Simulation summary

## ScBr3, Se substituting for Br in a sheet, 16.7% Se
r2SCAN+D3(BJ)-ATM results
total spin magnetic moment of the cell: 1 μB
largest local spin magnetic moment μ_spin: 0.641 μB

## hexagonal Au3 Cu2 In3 Pd1 in P-62m, neutral nitrogen interstitial defect, relative to the pure elements, supercell of 27 atoms
r2SCAN+SOC results
remark: doubtful: it includes the strain energy of another functional's geometry
E_f: 2.2 eV

## orthorhombic Cd1 Sb2 Sr2 in Cmc21, (100) surface, 7.1-Å-thick slab
r2SCAN+SOC results
remark: doubtful: it includes the strain energy of another functional's geometry
surface formation energy: 0.8 J/m2

## Pt2Cu in I4/mmm, (001) surface, 16.7 Å film
LDA+SOC results
electronic DOS in a window of about ±0.2 eV centered on the Fermi energy: 1.171 states/eV per atom

## monoclinic Ag1 Pd1 Sr2 in P21/m, (010) surface, 4.6-Å-thick slab
r²SCAN results
work function: 2.7 eV

## tetragonal Hf2 Mn1 Pd9 in P4/mmm, neutral vacant palladium site (site 2 of 4), supercell size: 24 atoms
r²SCAN results
electronic DOS in a window of about ±0.4 eV centered on the Fermi energy: 0.379 states/eV per atom
spin polarisation in the vicinity of the Fermi level: 3.40 %
total spin magnetic moment of the cell: 9.012 μB
largest local spin magnetic moment μ_spin: 4.382 μB

## hexagonal Pt1 Sr1 Zn1 in P63/mmc, magnesium dopant on a zinc site, sublattice concentration 1/8
vdW-DF2 results
remark: doubtful
electronic DOS in a window of about ±0.4 eV centered on the Fermi energy: 0.347 states/eV per atom

## trigonal As2 Os3 in P-3m1
LDA results
electronic DOS in a window of about ±0.4 eV centered on the Fermi energy: 0.694 states/eV per atom

## trigonal Ni1 P1 W1 in P31m
r²SCAN results
electronic DOS in a window of about ±0.4 eV centered on the Fermi energy: 0.557 states/eV per atom

## hexagonal C1 N4 Ta5 in P-6m2, neutral vacant carbon site, supercell size: 40 atoms
r2SCAN-L results
electronic DOS in a window of about ±0.4 eV centered on the Fermi energy: 0.246 states/eV per atom

## hexagonal Mg2 Si1 in P-62m, aluminum dopant on a silicon site (site 2 of 2), sublattice concentration 1/18
v2-sregTM results
electronic DOS in a window of about ±0.4 eV centered on the Fermi energy: 0.229 states/eV per atom

## tetragonal Cd1 Fe2 O4 in I41/amd, neutral fluorine interstitial defect, relative to the pure elements, supercell of 28 atoms
MS-B86bl results
remark: doubtful: it includes the strain energy of another functional's geometry
E_f: -0.2 eV

## trigonal ordered Hf0.5Zr0.5Sb0.5As0.5 in P-3m1, neutral vacant arsenic site (next to 6 Hf), relative to the pure elements, supercell of 32 atoms
PBEsol results
E_f: 4.3 eV

## VRuCoGa in P4mm, neutral Ru vacancy, 32-atom cell
SOGGA11 results
electronic DOS in a window of about ±0.4 eV centered on the Fermi energy: 0.919 states/eV per atom
spin polarisation in the vicinity of the Fermi level: 15.20 %
total spin magnetic moment of the cell: 5.584 μB
largest local spin magnetic moment μ_spin: 0.551 μB

## TaMo4 in I4/mmm, W substituting for Mo (8-fold site), 1 in 20
r2SCAN+rVV10 results
electronic DOS in a window of about ±0.4 eV centered on the Fermi energy: 0.435 states/eV per atom

## monoclinic Fr2 I5 Na3 in C2/m, calcium dopant on a sodium site (6-fold site), sublattice concentration 1/9
r²SCAN results
unit cell dimension a: 17.68 Å
lattice parameter b: 5.031 Å
lattice constant c: 12.42 Å
average distance from the impurity site to the 6 nearest atoms: 3.216 Å
relative change in volume per atom: 0.996 %